First-principles data

Within PBE0-D3(BJ)/SMD//B3LYP-D4, Si-O bond breaking in Si(OH)3-OSi(CH3)3 by water attack in aqueous solution, as a cluster model of a silylated oxide or low-k film (+3 explicit H2O, pure H2O, associative, not the lowest path found) (remark: this method missed its lab check) is found to have a largest free energy barrier at 25 °C measured from the reactants or any preceding minimum of 97.4 kJ mol⁻¹.